{"compound": "rock-salt ThP(100) deposited on cubic GaSb(110)", "method": "r2SCAN+rVV10", "remark": "this method failed a lab check: work of separation", "work of separation [J/m²]": 1.09}
{"compound": "I4/mmm TiH2(101) on Pmc21 AlGaN2(010) [wurtzite (10-10)]", "method": "r2SCAN+rVV10", "remark": "this method failed a lab check: work of separation", "work of separation [J/m²]": 2.31}
{"compound": "Hf3Ga", "space_group": "No. 221", "method": "DFT-r2SCAN", "formation energy [eV/atom]": -0.3}
{"compound": "cubic SrS(100) deposited on rhombohedral CuGaO2(01-12)", "method": "r2SCAN+rVV10", "work of separation [J/m²]": 0.665, "shortest distance across [Å]": 2.53, "interface dipole [eV]": -0.972}
{"compound": "CuBeAlSi2S7", "space_group": "No. 169", "method": "DFT-r2SCAN", "energy above competing phases [meV/atom]": 79, "cohesive energy [eV/atom]": 4.27}
{"compound": "Ca3MgHf2Zr2O12", "space_group": "No. 86", "method": "DFT-r2SCAN", "formation energy [eV/atom]": -3.5}
{"compound": "cubic TbHg(100) deposited on cubic CaS(100)", "method": "r2SCAN+rVV10", "shortest distance across [Å]": 2.83, "interface dipole [eV]": 1.16}
{"compound": "Hf3InC2", "space_group": "P63/mmc", "method": "DFT-r2SCAN", "net magnetic moment [μB/atom]": 0.0}
{"compound": "Ni(001) in contact with rutile-type SiO2(110)", "method": "r2SCAN+rVV10 with HSE06 band edges", "electron barrier [eV]": 3.80, "observed": "Ni on SiO2 (amorphous): Schottky barrier for electrons = 3.7 eV (film, photoresponse)"}
{"compound": "InSe(0001) [P6_3/mmc] deposited on monoclinic In6S7(101)", "method": "r2SCAN+rVV10", "work of separation [J/m²]": 0.213, "shortest distance across [Å]": 3.16, "interface dipole [eV]": -0.379}
{"compound": "cubic ScAl3(111) deposited on trigonal La2O3(0001)", "method": "r2SCAN+rVV10", "remark": "this method failed a lab check: work of separation", "work of separation [J/m²]": 1.06}
{"compound": "SrZrO3/SrHfO3 on SrHfO3(001)", "method": "a dielectric-dependent hybrid + spin-orbit coupling", "remark": "this method failed a lab check: barrier for electrons", "electron barrier from the first layer into the second [eV]": 0.536}